Simulation summary

According to EV93, ZnS (P3m1, #156) (+2% biaxial strain parallel to (101̄0)) has a computed band gap Eg of 2.56 eV. In the lab, unstrained ZnS (β (cubic)) shows a band gap of 3.6 eV (direct).
At the PBEsol level, ordered In₀.₂₅Al₀.₅Ga₀.₂₅As₀.₅Sb₀.₅ (Pm, #6) (+1.5% biaxial strain parallel to (010)) (remark: without LO-TO splitting) shows a highest-frequency Γ mode without LO–TO splitting of 338 1/cm.
According to mBEEF, InGa3PSb3 (P3m1) has a computed band gap Eg of 0.00 eV.
At the MACE-MPA-0 (machine-learned potential) level, RbMg₄Sb₃ (P4/mmm, #123) (at p = 2 GPa) shows a mean atomic volume of 29.5 Å³/atom.
At the TASK level, ordered Sn₀.₂₅Si₀.₇₅ (Cmcm, #63) shows a computed band gap Eg of 0.00 eV.
At the SevenNet-0 (machine-learned potential) level, RbLi₂Sb (Amm2, #38) shows a K0 of 20 GPa.
At the r²SCAN+D3(BJ) level, InGaSe₂Te (Cm, #8) (-2.25% biaxial strain in (001), no Poisson relaxation) shows a minimum optical phonon frequency ω_min at the Γ point (imaginary modes negative) of 15.14 1/cm.
At the SCAN+rVV10 level, TaAuZn₂ (Fm3̄m, #225) shows a formation enthalpy of 0.15 eV atom⁻¹.
At the PET-OMAD-S (machine-learned potential) level, AuInTeSe (P1, #1) shows a K0 of 25 GPa.
At the HSE06 level, La₂Al₂O₂Se₃S (Pmc2₁, #26) shows a mean atomic volume of 19.5 Å³/atom.
At the PET-OMat-S (machine-learned potential) level, ZnYAl4 (P-3m1) shows a formation enthalpy of -0.19 eV atom⁻¹.
At the AK13 level, PbB₂SiO₆ (R3̄, #148) (remark: doubtful) shows a harmonic average of the effective mass of holes over crystal directions of 1.787 m_e.